Calculations on rhodium silicide (space group P213) (B20 structure, relaxed tension in the [111] direction) with RPBE yield a true tensile stress (at 13.8% tensile strain) of 16.3 GPa, a true tensile stress (at 15% tensile strain) of 16.7 GPa, a true tensile stress (at 17.5% tensile strain) of 17.3 GPa, a true tensile stress (at 20% tensile strain) of 17.6 GPa, a true tensile stress (at 22.5% tensile strain) of 17.7 GPa and a true tensile stress (at 25% tensile strain) of 17.7 GPa.
Calculations on Ni on Al's site in α-Al2O3 (space group R-3c) (charge 0, spin 1/2, about C1 symmetry, nucleus: O with 1 Ni at 1.87 Å and 3 Al at 1.87 to 2.00 Å, 1.87 Å from the atom with the most spin) with DD-PBE0 on HSE06 geometries yield an isotropic ¹⁷O hyperfine coupling a of 2.75 MHz, an axial ¹⁷O hyperfine coupling b (A∥ = a + 2b) of 6.19 MHz, a quadrupole coupling eQVzz/h of ¹⁷O of -5.66 MHz and a net spin on the atom (in its Voronoi cell) of -0.046 electrons.
Calculations on a Tc dopant on a Si site (TcSi) in beta-silicon nitride (space group P63/m) (charge 0, spin 1/2, about Cs symmetry, nucleus: Tc with 4 N at 1.87 to 2.02 Å, part of the defect and with the most spin) with r²SCAN on HSE06 geometries (remark: not checked against measurements) yield a quadrupole coupling eQVzz/h of ⁹⁹Tc of 33.4 MHz.
With DFT-HSE06, we obtain for Fe on Ga's site next to interstitial N in wurtzite GaN (space group P63mc) (charge +1, spin 5/2, about C1 symmetry, nucleus: Ga with 4 N at 1.89 to 2.09 Å, 3.48 Å from the atom with the most spin) (remark: a state with opposed spins is lower; not HSE06's ground state; the isotropic part lacks core polarization) an isotropic ⁶⁹Ga hyperfine coupling a of 10.5 MHz and an axial ⁶⁹Ga hyperfine coupling b (A∥ = a + 2b) of 2.89 MHz.